Calculated properties

formula, space group, case, method, remark, result
Al₅CoMn₄ (110) surface, P4/mmm, thickness t = 7.8 Å, HSE, -, density of states within about 0.2 eV of the Fermi level 0.272 states/eV per atom; largest spin moment on one atom 4.109 μB
PtSrZn, P6₃/mmc, "point defect Mg_Zn, 1-in-8 replacement", HSE, doubtful: it includes the strain energy of another functional's geometry, substitution energy 0.2 eV
wurtzite-derived zinc silicon nitride, -, "point defect Sb_Si, 1-in-8 replacement", DD-RSH-CAM, -, calculated widest gap near the Fermi level 2.576 eV; calculated gap between filled and empty levels 1.590 eV; net spin moment of the cell 1 μB; largest spin moment on one atom 0.216 μB
ordered In₀.₆Ga₀.₄N, I4̄m2, "point defect Cd_In (site 2 of 2), 1-in-15 replacement", r²SCAN+D3(BJ), -, substitution energy 2.4 eV